Simulation summary

monoclinic Ag₂In₃Sn₂ [C2/m] / PET-OMat-S (machine-learned potential) / volume: 25.0 Å³/atom
orthorhombic FeTi₂O₅ [Cmcm], neutral O interstitial (Oᵢ), 48-atom supercell / r2SCAN / net spin moment of the cell: 26 μB / largest spin moment on one atom: 3.792 μB
ZrTiTa2N4 [Pmm2], Pb substituting for Ti, 1 in 4 / LDA (remark: doubtful: it includes the strain energy of another functional's geometry) / substitution energy: 7.41 eV
tetragonal Mo₄Cr₃(100) [I4/mmm], thickness t = 6.0 Å / PBEsol / surface energy: 3.46 J/m2
SbSeO [C2], sheet, 1 layer / rVV10 / hole mass (harmonic mean over directions): 0.276 m_e
Co4Pt5Cu [P4/mmm], (110) surface, 7.6 Å film / r2SCAN / calculated band gap: 0.00 eV
monoclinic In₂Al₂N₃P [Pm], neutral N antisite on the P site (N_P), 32-atom supercell / r2SCAN / density of states within about 0.4 eV of the Fermi level: 0.049 states/eV per atom
orthorhombic PbSnSe₂(001) [Cmmm], thickness t = 15.1 Å / HISS / calculated smallest direct gap: 0.778 eV
Au5Ag2Al [Pbam], (100) surface, 8.4 Å film / MGGAC / calculated band gap: 0.00 eV
MgV2O4 [I41/amd], Bi substituting for Mg, 1 in 4 / r²SCAN+D3(BJ) (remark: not the ground state) / substitution energy: 5.47 eV
trigonal Ta₂NbV₂N₅ [P3m1], vanadium-site W (W_V) (site 1 of 2), sublattice concentration 1/8 / r2SCAN / lattice constant a: 2.879 Å / lattice constant c: 13.97 Å / mean distance from the doped site to its 6 nearest neighbours: 2.125 Å / change in volume per atom: 0.703 %
Y5Sc4In4 [I4/m], (101) surface, 4.4 Å film / HSE06 / work function: 2.59 eV
MgBi2O6 [P42/mnm], Pb substituting for Bi, 1 in 8 / mBEEF / calculated gap between filled and empty levels: 0.000 eV
tetragonal TiRu₂Pt₂Al₃ [P4mm] / r2SCAN / formation energy: -0.95 eV/atom
tetragonal Cs₂InCrI₂Cl₄ [I4/mmm] / PBEsol (remark: doubtful) / electron effective mass: 0.20 m_e
tetragonal RuCo₄InGa₂ [I4/mmm] / r2SCAN / density of states within about 0.4 eV of the Fermi level: 0.739 states/eV per atom / spin polarisation near the Fermi level: -18.54 % / largest spin moment on one atom: 1.396 μB
monoclinic Mg₂Zn₃Al₂(110) [C2/m], thickness t = 11.1 Å / HSE06 / density of states within about 0.2 eV of the Fermi level: 0.301 states/eV per atom
monoclinic CuAsO₂ [C2] / r2SCAN / lattice constant a: 8.580 Å / lattice constant b: 4.775 Å / lattice constant c: 6.150 Å / density: 4.817 g/cm³ / mean distance to the nearest neighbour: 1.819 Å / β of the conventional cell: 111.1 °
cubic YScAgIn [F-43m], neutral Ag monovacancy (V_Ag), 32-atom supercell, elemental reference states / r2SCAN / formation energy: 1.18 eV
monoclinic La₂Co₂Ge₂N(010) [C2/m], thickness t = 5.9 Å / HSE06 / density of states within about 0.2 eV of the Fermi level: 0.575 states/eV per atom
trigonal HfTa₅C₆ [P-3m1], neutral Ta antisite on the Hf site (Ta_Hf), 48-atom supercell / PBEsol / density of states within about 0.4 eV of the Fermi level: 0.298 states/eV per atom
rhombohedral PdNi₅Te₆Se₂ [R3m] / r2SCAN / density: 7.416 g/cm³ / mean distance to the nearest neighbour: 2.465 Å / lattice constant a: 7.429 Å / lattice constant c: 18.60 Å / mean distance from Se to its 4 nearest neighbours: 2.442 Å / mean distance from Te to its 4 nearest neighbours: 2.558 Å
orthorhombic SrZnO₂ [Pna2₁] / HSE06 (remark: doubtful) / hole mass (harmonic mean over directions): 6.200 m_e
LaRuNiGa2 [P4/nmm], (100) surface, 6.5 Å film / HSE06 (remark: doubtful) / density of states within about 0.2 eV of the Fermi level: 0.372 states/eV per atom